With DD-r2SCAN, we obtain for the (Zr$_\text{Si}$ + Zr$_\text{Si}$) complex in quartz (silica) [P3$_{2}$21, no. 154] (total magnetization (μB): 1 for q = +1, 0 for q = 0) (remark: it has rearranged away from the named sites; the pair isn't bound at some charges; such values missed their lab check) a vertical emission energy for radiative electron capture at charge state +1 of 5.63 eV, a vertical defect-to-conduction-band transition energy, initial charge 0 of 10.29 eV, a vertical emission energy for radiative hole capture at charge state 0 of 0.29 eV and a Franck-Condon photoionization energy for hole release from charge +1 of 4.95 eV.
With HSE06-D3//r2SCAN+rVV10, we obtain for trifluoroacetylacetone (enol) adsorbed on bare monoclinic ZrO2(-111) (coverage 0.75 per nm², reacted: split into C5H4O2F3 (on Zr) and H (on O), 1 O-H bond opened) (remark: not checked against measurements; other products may be lower) a reactive chemisorption energy, gas-phase reference (negative = exothermic) of -2.83 eV.
With rev-vdW-DF2//r2SCAN+rVV10, we obtain for the reaction WCl4* → WCl3* + Cl* (further dissociation; following WCl5 → WCl4* + Cl*; the grafted W is bonded to four Co of the surface) on bare Co(0001) (0.84 nm² cell) (remark: not checked against measurements) an E$_{a}$ of 0.21 eV and a back-reaction barrier (largest minimum-to-saddle climb) of 0.39 eV.
With rev-vdW-DF2, we obtain for atomic B on the stepped (211) facet of Rh (1.4 × 10¹⁴ B atoms/cm², lowest-energy position) a z(B) − z(top atoms of clean surface) of -0.21 angstrom, a shortest B–Rh distance of 2.03 angstrom and a net Bader charge of B of 0.27 e.
Calculations on cyclo[CCH$_{2}$CH$_{2}$CCHCH$_{2}$CHCH]* → cyclo[CCCH$_{2}$CH$_{2}$CCHCH$_{2}$CH]* + H* on Ir(100) with harmonic transition-state theory on r2SCAN+rVV10//rev-vdW-DF2 (remark: the same calculation in rev-vdW-DF2 missed its lab check on barriers) yield a log10(k$_{f}$/s⁻¹) at 200 °C of 11.1, a log10(k$_{f}$/s⁻¹) at 300 °C of 11.4, a log10(k$_{f}$/s⁻¹) at 400 °C of 11.7 and a base-10 logarithm of the per-site reverse rate constant in s⁻¹ at 300 °C and unit coverages of 6.7.
Calculations on a Si vacancy near the interface of SiO2 on 4H-SiC(11-20) (3.8 Å into the 4H-SiC from interface 1, at a site bonded to 4 C, Fermi level at the VBM of 4H-SiC, against Si) with DFT (r2SCAN) (remark: one site in one model; the defect moves or rebonds away from this site; not checked against measurements) yield a formation energy (q = +2) of 4.83 eV, a formation energy (q = +1) of 5.59 eV and a formation energy (q = 0) of 7.21 eV.
With hybrid DFT (HSE06), we obtain for Hg on Hf's site in monoclinic HfO2 [P21/c] (charge -1, spin 1/2, about C1 symmetry, nucleus: O with 3 Hf at 2.05 to 2.14 Å, 2.67 Å from the atom with the most spin) a p-orbital spin population in the atom's PAW sphere of 0.024 electrons.
With DFT (PBEsol), we obtain for Ca-Zr co-doped h-BN-like AlN (16.7% Ca, 16.7% Zr of cation sites), constrained to be planar (-1% biaxial strain relative to the wurtzite phase's (0001) plane, one Al$_{32}$Ca$_{8}$Zr$_{8}$N$_{48}$ SQS cell) (remark: not checked against measurements) a unit-cell edge length a of 3.277 angstrom and a lattice constant c of 4.686 angstrom.
With r2SCAN+rVV10, we obtain for the etch step *La + *OH + HF(g) → *La-F + H2O(g) (HF turning OH into H2O; once the site has reacted with 1 HF) on bare hexagonal La2O3(0001) (1.20 nm² cell) a change in outward dipole moment per cell after the reaction step and removal of any gaseous product, relative to the surface before the step of -0.07 e Å.
Calculations on Ca migration by the interstitial mechanism in zinc-blende InP [F-43m] (path: the lowest for long-range travel, charge +2) with DFT (PBEsol) yield an activation energy for migration of 1.30 eV.
With DFT (r2SCAN), we obtain for W at the Rh/TaN coincidence phase boundary, (111) plane of Rh against the Ta-terminated (0001) plane of WC-type TaN (substituting at the Rh site of greatest compression, areal density one solute per 1.00 nm², 16:13 cell matching, rotation angle 13.9°, TaN in-plane strains of 1.5% and 1.5%) (remark: not checked against measurements; an idealized interface, with no sites tried inside the TaN) an E$_{seg}$ vs. substitutional solute in bulk Rh (E$_{seg}$ < 0: segregation favored) of 0.35 eV.
With r2SCAN+rVV10, we obtain for a short-circuited Rh(111)/wurtzite Al$_{0.86}$B$_{0.14}$N(0001)/Rh(111) capacitor (thickness 8 cation layers, zigzag-chain ordering of the minority cation, fcc-Rh strained to the film's in-plane lattice, single domain, abrupt interfaces, P pointing from the first layer to the last) (remark: not checked against measurements) an average Bader charge of the cations in cation plane 1 of 2.36 e, an average Bader charge of the cations in cation plane 2 of 2.36 e, an average Bader charge of the cations in cation plane 3 of 2.36 e, an average Bader charge of the cations in cation plane 4 of 2.36 e, an average Bader charge of the cations in cation plane 5 of 2.36 e and an average Bader charge of the cations in cation plane 6 of 2.36 e.
Calculations on S on Ge's site next to a vacancy of Ge in diamond-cubic Ge [Fd-3m] (at the measured lattice, charge -1, spin 1/2, about Cs symmetry, nucleus: S with 3 Ge at 2.41 Å, part of the defect, 3.84 Å from the atom with the most spin) with hybrid DFT (HSE06) (remark: probably depends on the cell's size; sensitive to the k-mesh; the isotropic part lacks core polarization) yield an A$_{iso}$(³³S) of -0.41 MHz and a b(³³S) [A∥ = a + 2b] of 0.33 MHz.
Calculations on a C atom (in C12H31MoN4; bonded to 3 H and C; one of 6 alike) of reacted Mo(NtBu)2(NMe2)2 (turned into C12H31MoN4 (with H from the slab, on O)) on silicon (100) surface (2×1) whose dimers each carry one hydrogen atom and one OH group, with all the groups on the same side of the row (θ = 0.42 nm⁻²) with HSE06 ΔSCF on r2SCAN+rVV10 geometries (remark: its lab check passed, but had no case like this; the surface is metastable, as it has a lower form; other products may be lower) yield a C 1s binding energy (referenced to the vacuum level of the adsorbate-free surface, calibrated to one measured line) of 289.69 eV.
With ωB97X-D3(BJ), we obtain for the gas-phase protolysis Al(C2H5)(OH)2 + H2O → Al(OH)3 + C2H6 an entropy of activation at 298 K with respect to the free reactants (singlet channel, 1 bar standard state) of -147.9 J/(mol K) and a zero-point energy correction to the activation enthalpy from separated reactants (singlet pathway) of -0.7 kJ/mol.
With DFT (PBEsol), we obtain for Ta-site Ar impurity at the screw dislocation (b = 1/2⟨111⟩) in Ta (tantalum) [Im-3m, no. 229] (b = 1/2⟨111⟩, line direction ⟨111⟩, defect spacing of 8.5 Å along the line) a nearest-neighbor distance of Ar at the dislocation core of 2.62 angstrom, a net charge of Ar at the dislocation core from Löwdin population analysis of 0.47 e, a distance r from the core center, most stable site of 1.1 angstrom and a ΔV/V (Voronoi) of its most favorable site in the clean core of 2.5 %.
With RPBE//rev-vdW-DF2, we obtain for (CH$_{3}$)$_{3}$CNH$_{2}$(ads) → (CH$_{3}$)$_{3}$CNH(ads) + H(ads) on Mo(110) at a PhEt precoverage of 1.7 nm⁻² (1.75 nm² cell, PhEt: ethylbenzene) (remark: the barrier may be too high, as the path starts above the reactants' lowest state; the layer rearranges into a higher form than its reference, and a lower one may exist; the search may have missed a lower arrangement of the layer; the clean surface's cell may differ in width) an E$_{TS}$(covered) − E$_{TS}$(clean), both relative to the gas phase of 0.72 eV.
Calculations on Ca on Al's site next to Ge on Al's site in alpha-Al2O3 [R-3c] (charge -1, spin 1/2, about C3 symmetry, nucleus: Ge with 6 O at 2.02 to 2.05 Å, part of the defect and with the most spin) with r2SCAN on HSE06 geometries (remark: this charge is never the stable one) yield a germanium-73 quadrupole coupling constant (QCC) of 6.94 MHz and an integrated spin magnetization in the atom's Voronoi volume of 0.401 electrons.
Calculations on Si-C bond scission in Si(OH)F$_{2}$-CH$_{3}$ (low-k SiCOH cluster model) by aqueous F⁻ in the presence of NH$_{4}$⁺ (microsolvated by 3 additional H2O, c(preassociated etchant) = 1 mol/L, associative path) with DLPNO-CCSD(T)/CBS//B3LYP-D4 plus ωB97M-V/SMD solvation (remark: this method missed its lab check) yield a free energy of adduct intermediate IM3 with respect to the isolated reactants at 25 °C of 60.1 kJ/mol, a Gibbs energy of the fourth transition state relative to the separated reactants (Si-C breaks and H transfer, 25 °C) of 160.5 kJ/mol and a ΔG of the product complex vs. separated reactants (25 °C) of -95.8 kJ/mol.
Calculations on Zn$_{2}$SnO$_{4}$ (P$_{4122}$) with 12.5% of the Sn sites occupied by Ti (1.5×10²¹ cm⁻³) (periodically repeated neutral dopants, lattice constants fixed at the undoped r2SCAN values, no SOC) with TASK on r2SCAN geometries (remark: the same calculation in HSE06 missed its lab check; other states lie between the host-like edges) yield a theoretical ΔE$_{g}$ on doping (host-like band edges) of 0.172 eV.
With DFT (r2SCAN), we obtain for a Ga atom (with a share of the trapped electrons; neighbours O at 1.89, 1.93 and 1.94 Å; nearest metal Zn at 2.47 Å; 1.49 Å from the defect) at an O vacancy (charge 0; the missing O was bonded to 1 Ga and 2 Zn; nearest metals Ga at 1.5 Å, Zn at 1.5 Å, Zn at 2.1 Å, Ga at 3.2 Å and Zn at 3.4 Å) in amorphous Ga-Zn oxide (Ga:Zn = 1:2) (remark: a learned potential made the glass) a s-electron gain inside the atomic sphere vs. the same atom with no defect of 0.10.
With r2SCAN+rVV10, we obtain for a freestanding Hf$_{0.5}$Zr$_{0.5}$O$_{2}$ membrane with (100) faces and 6 cation layers, derived from the polar oIII polymorph (Pca2_1) (P along c, Hf and Zr ordered on alternate planes, 1 NH substituted for as many O per 26 Å² on each face) (remark: not checked against measurements; the bare film is only metastable; sensitive to the arrangement of H) a ΔIP vs. bare film (bulk VBM reference, mean of both surfaces) of -1.05 eV.
With RPBE, we obtain for Al diffusion along the Σ9 (114)[1-10] symmetric tilt grain boundary in fcc Cu (remark: the same calculation in r2SCAN missed its lab check) an activation energy for diffusion along [1-10] (including any defect formation energy) of 1.26 eV and an activation energy for diffusion along [22-1] (including any defect formation energy) of 1.34 eV.
Calculations on one triplet O2 molecule in amorphous SiOₓ with x = 1.5 (modelled as Si44O66) (at one cell's bottleneck, in a ring of 10 Si and 9 O atoms, centred 2.49 Å from the nearest atom of the undisturbed glass, closest contact O to O 2.65 Å) with r2SCAN+rVV10 (remark: not checked against measurements; the glass is a bond-switching model; the search can miss sites where the gas takes an electron or reacts) yield an activation energy of permeability (peak of the lowest-barrier path across the glass, gas-phase reference) of -0.03 eV, a percolation barrier for diffusion through the glass, measured from the deepest site of 0.27 eV and a permeation-barrier zero-point correction ΔE$_{ZPE}$ of 0.04 eV.